DFT results

[PBE0] Ba4LiAg3Hf2S10 (space group P1) (remark: doubtful: it includes the strain energy of another functional's geometry): alloy formation enthalpy from the C2/m parent compounds Ba2Li2HfS5 and Ba2Ag2HfS5 = -0.561 meV/atom